Calculated properties

[r2SCAN+rVV10] Al4Sb3As (space group P-43m, No. 215), silver substituting for aluminum (Ag_Al), ordered alloy (remark: this charge state isn't settled): distance from the Ag atom to its nearest neighbour, As (charge 0) = 2.53 Å, displacement of the Ag atom from the lattice site (charge 0) = 0.16 Å
[r2SCAN] luzonite-type Ga3AlAs4, silver substituting for gallium (Ag_Ga), ordered alloy: distance from the Ag atom to its nearest neighbour, As (charge -1) = 2.52 Å, displacement of the Ag atom from the lattice site (charge -1) = 0.03 Å, distance from the Ag atom to its nearest neighbour, As (charge -2) = 2.52 Å, displacement of the Ag atom from the lattice site (charge -2) = 0.00 Å